DFT results

When a surface O atom (bonded to H, and to Si of the adsorbate; accepting an H bond from O, donating an H bond to O; 0.8 Å below the adsorbate-free surface's top heavy atom) beside reacted SiH2 (turned into H3OSi (with OH from the slab, on O)) on amorphous HfO2 surface with OH at an areal density of 6.7 nm⁻² (adsorbed at a surface density of 0.84 × 10¹⁴ per cm²) is calculated with r²SCAN+rVV10 (remark: one small patch, and a learned potential made the glass; other products may be lower), the d_O-H is 1.01 Å, the r(O_surf–Si_ads) is 1.63 Å, the accepted H-bond length (H···acceptor, O donor) is 1.80 Å and the H···O distance as donor D in D–H···O is 1.58 Å.